Computed values

tetragonal Ir2MnAl (space group P4/mmm, #123)
functional: r2SCAN
resistivity–mean free path product along the worst axis: 14.6 ×10⁻¹⁶ Ω m²

monoclinic Zr2CN (space group C2/c, #15)
functional: r2SCAN
resistivity–mean free path product along the worst axis: 14.2 ×10⁻¹⁶ Ω m²

orthorhombic HfFeAl (space group Amm2, #38)
functional: r2SCAN
resistivity–mean free path product along the worst axis: 63.5 ×10⁻¹⁶ Ω m²

tetragonal YAuIn3 (space group I4mm, #107)
functional: r2SCAN
resistivity–mean free path product along the worst axis: 65.8 ×10⁻¹⁶ Ω m²

NbRh6Ir2 (space group C2/m)
functional: r2SCAN
resistivity–mean free path product along the worst axis: 11.0 ×10⁻¹⁶ Ω m²

monoclinic V3Sb4 (space group C2/m, #12)
functional: r2SCAN
resistivity–mean free path product along the worst axis: 148 ×10⁻¹⁶ Ω m²

NiRhO4 (space group P2/m)
functional: r2SCAN+U
resistivity–mean free path product along the worst axis: 24.8 ×10⁻¹⁶ Ω m²
degree of transport spin polarisation: -37 %

orthorhombic Mg5Rh6Zn (space group Immm, #71)
functional: r2SCAN
resistivity–mean free path product along the worst axis: 9.68 ×10⁻¹⁶ Ω m²

orthorhombic Nb2IrPd2 (space group Immm, #71)
functional: r2SCAN
resistivity–mean free path product along the worst axis: 21.8 ×10⁻¹⁶ Ω m²

orthorhombic La4CoInBi (space group Cmcm, #63)
functional: r2SCAN
resistivity–mean free path product along the worst axis: 43.1 ×10⁻¹⁶ Ω m²

hexagonal Ni5Si3 (space group P63/mcm, #193)
functional: r2SCAN
resistivity–mean free path product along the worst axis: 22.0 ×10⁻¹⁶ Ω m²

tetragonal ordered Ba0.375Sr0.125Ca0.5 (space group I4/mmm, #139)
functional: r2SCAN
resistivity–mean free path product along the worst axis: 43.5 ×10⁻¹⁶ Ω m²
degree of transport spin polarisation: 4 %

Ba2PdAu (space group P4/mmm)
functional: r2SCAN
resistivity–mean free path product along the worst axis: 18.5 ×10⁻¹⁶ Ω m²

orthorhombic ZrTaAl2 (space group Pnma, #62)
functional: r2SCAN
resistivity–mean free path product along the worst axis: 35.9 ×10⁻¹⁶ Ω m²

orthorhombic Bi3ScO7 (space group C2221, #20)
functional: r2SCAN
resistivity–mean free path product along the worst axis: 778 ×10⁻¹⁶ Ω m²

Ba2AuAl4Ge3 (space group P-4m2)
functional: r2SCAN
resistivity–mean free path product along the worst axis: 108 ×10⁻¹⁶ Ω m²